Simulation summary

formula  symmetry  functional  result
TaCoTi  P3m1, #156  EAM (force field)  second-order elastic constant C<sub>44</sub> 33.53 GPa; Poisson's ratio (Hill) 0.401; longitudinal sound velocity v<sub>l</sub> (polycrystalline) 4.232 km/s; polycrystalline transverse sound velocity 1.720 km/s; θ<sub>D</sub>^el 232.2 K
FePd<sub>3</sub>PtNi<sub>3</sub>  P-4m2, #115  PET-OMat-S (machine-learned potential)  second-order elastic constant C<sub>44</sub> 88.79 GPa
InGaSe2  P63mc  PET-OMat-S+D3(BJ) (machine-learned potential)  second-order elastic constant C<sub>44</sub> 8.83 GPa; Poisson's ratio (Hill) 0.276
Na<sub>3</sub>Li<sub>2</sub>F<sub>5</sub>  R-3m, #166  PET-MAD-S 1.6 (machine-learned potential)  second-order elastic constant C<sub>44</sub> 38.63 GPa